DFT results

Al1 Ga1 In2 O6 in R3 by LAK (remark: doubtful: it includes the strain energy of another functional's geometry) → energy of mixing from AlInO3 and GaInO3 in the R3c structure 3.926 meV/atom